Computed values

Bi₃GaHf₂ in P4̄m2, biaxial ε∥ = -1.5%, (001) plane by r2SCAN → D(E) averaged from about 0.2 eV below to about 0.2 eV above EF 0.396 states/eV per atom, strain energy Es 6.380 meV atom⁻¹, avg. in-plane stress (+ = tension) -2.826 GPa
ZnNbSc₂ in P4/mmm, in the Sc₂ZrZn lattice by r²SCAN+rVV10 → D(E) averaged from about 0.2 eV below to about 0.2 eV above EF 0.819 states/eV per atom, mean Fermi speed 3.317 10⁵ m/s
Zr₂Hf in I4/mmm by vdW-DF2 → D(E) averaged from about 0.2 eV below to about 0.2 eV above EF 1.626 states/eV per atom, mean Fermi speed 3.527 10⁵ m/s
Co₃Si in Pm3̄m by HISS → D(E) averaged from about 0.2 eV below to about 0.2 eV above EF 0.147 states/eV per atom, electron spin polarization in an energy window around EF 73.73 %, maximum local spin moment 1.720 μ_B
Co₂YSi₂ in I4/mmm by r2SCAN → D(E) averaged from about 0.2 eV below to about 0.2 eV above EF 0.456 states/eV per atom
GeSn₆C in P3m1 by BEEF-vdW → D(E) averaged from about 0.2 eV below to about 0.2 eV above EF 0.359 states/eV per atom
SnNi₃N in Pm3̄m, (111) plane strained biaxially by +3%, remaining dimensions unchanged by LDA → D(E) averaged from about 0.2 eV below to about 0.2 eV above EF 0.863 states/eV per atom
Sc3Se2S2 in C2/m, +1% biaxial strain in the (001) plane by MS-PBEl → D(E) averaged from about 0.2 eV below to about 0.2 eV above EF 0.293 states/eV per atom
InPtLi₂ in F4̄3m by AM05 → D(E) averaged from about 0.2 eV below to about 0.2 eV above EF 0.350 states/eV per atom, mean Fermi speed 8.894 10⁵ m/s
Ga₂Sc₆O in Fm3̄m, in the Sc₆Al₂O lattice by WC → D(E) averaged from about 0.2 eV below to about 0.2 eV above EF 1.044 states/eV per atom
Li₃RuLa₂ in R3̄m by LDA → D(E) averaged from about 0.2 eV below to about 0.2 eV above EF 0.695 states/eV per atom
HfTaC₂ in R3m by HSE06 → D(E) averaged from about 0.2 eV below to about 0.2 eV above EF 0.348 states/eV per atom, mean Fermi speed 5.003 10⁵ m/s
hcp Ru in P63/mmc, +3% uniaxial strain along [0001], other dimensions held by PBEsol → D(E) averaged from about 0.2 eV below to about 0.2 eV above EF 0.831 states/eV per atom, mean Fermi speed 6.390 10⁵ m/s, uniaxial stress (tension positive) 19.41 GPa
AgNi₃N in Pm3̄m, biaxial ε∥ = +3%, (001) plane by LDA → D(E) averaged from about 0.2 eV below to about 0.2 eV above EF 1.037 states/eV per atom, maximum local spin moment 0.000 μ_B, strain energy Es 21.17 meV atom⁻¹, avg. in-plane stress (+ = tension) 10.32 GPa
In₄GeS₃ in I4/mmm by r²SCAN+SOC → D(E) averaged from about 0.2 eV below to about 0.2 eV above EF 0.250 states/eV per atom
CoPdO₂ delafossite, biaxial ε∥ = +2.4%, (0001) plane by PBEsol → D(E) averaged from about 0.2 eV below to about 0.2 eV above EF 0.179 states/eV per atom, mean Fermi speed 4.863 10⁵ m/s, strain energy Es 13.30 meV atom⁻¹, avg. in-plane stress (+ = tension) 8.395 GPa
Co2RuSi2 in I4/mmm, +1% biaxial strain in the (001) plane by PBEsol → D(E) averaged from about 0.2 eV below to about 0.2 eV above EF 1.271 states/eV per atom, strain energy Es 1.562 meV atom⁻¹, avg. in-plane stress (+ = tension) 1.947 GPa
SnLa₄P in P4/mmm by r2SCAN → D(E) averaged from about 0.2 eV below to about 0.2 eV above EF 0.823 states/eV per atom, intraband plasma frequency ωp (isotropic average) 2.730 eV, intraband plasma energy for polarisation parallel to the basal plane 2.746 eV, intraband plasma energy for polarisation parallel to the c axis 2.697 eV, direction-averaged ρλ 23.76 10⁻¹⁶ Ω m², resistivity–mean free path product in the basal plane 23.71 10⁻¹⁶ Ω m²
VNb₂C₃ in P3̄m1 by mBEEF → D(E) averaged from about 0.2 eV below to about 0.2 eV above EF 0.410 states/eV per atom
WPtCu in P4/nmm by optB88-vdW+SOC → D(E) averaged from about 0.2 eV below to about 0.2 eV above EF 0.470 states/eV per atom
Pd₂Zr in I4/mmm by r2SCAN → D(E) averaged from about 0.2 eV below to about 0.2 eV above EF 0.567 states/eV per atom, mean Fermi speed 3.932 10⁵ m/s
ZnIn₂Ba₃ in P4/mmm by AM05 (remark: doubtful) → D(E) averaged from about 0.2 eV below to about 0.2 eV above EF 0.768 states/eV per atom
RhRuFeGe in F4̄3m by MS-PBEl → D(E) averaged from about 0.2 eV below to about 0.2 eV above EF 0.579 states/eV per atom, mean Fermi speed 2.502 10⁵ m/s, electron spin polarization in an energy window around EF -62.13 %, maximum local spin moment 3.215 μ_B
Zr₂As₂S in I4/mmm by rSCAN → D(E) averaged from about 0.2 eV below to about 0.2 eV above EF 0.174 states/eV per atom
Rh3AsP in I212121, +2.4% biaxial strain in the (100) plane by HISS → D(E) averaged from about 0.2 eV below to about 0.2 eV above EF 0.313 states/eV per atom, strain energy Es 17.32 meV atom⁻¹, avg. in-plane stress (+ = tension) 7.800 GPa
ordered Ta₀.₅Nb₀.₅N in Pmm2 by TM → D(E) averaged from about 0.2 eV below to about 0.2 eV above EF 0.047 states/eV per atom
MoW₄Ta₂ in R3̄m, +1.6% uniaxial deformation along [0001] by BEEF-vdW → D(E) averaged from about 0.2 eV below to about 0.2 eV above EF 0.380 states/eV per atom, strain energy Es 3.213 meV atom⁻¹, uniaxial stress (tension positive) 3.852 GPa
Al₂V in Cmmm by WC → D(E) averaged from about 0.2 eV below to about 0.2 eV above EF 0.710 states/eV per atom
Bi₂SrS₆ in P3̄1m by LDA (VWN) → D(E) averaged from about 0.2 eV below to about 0.2 eV above EF 0.415 states/eV per atom
GdCa₂O₃ in P3̄m1 by r2SCAN (remark: not the ground state) → D(E) averaged from about 0.2 eV below to about 0.2 eV above EF 0.222 states/eV per atom, electron spin polarization in an energy window around EF -11.24 %, Hill shear modulus 82.91 GPa, Hill Young's modulus EH 204.6 GPa, C11 231.9 GPa, C12 69.55 GPa
Ni₂HfSi₃ in P4̄m2 by LDA → D(E) averaged from about 0.2 eV below to about 0.2 eV above EF 0.364 states/eV per atom
Sn₂PbHgTe₄ in P2/m by BLYP (remark: doubtful) → D(E) averaged from about 0.2 eV below to about 0.2 eV above EF 0.339 states/eV per atom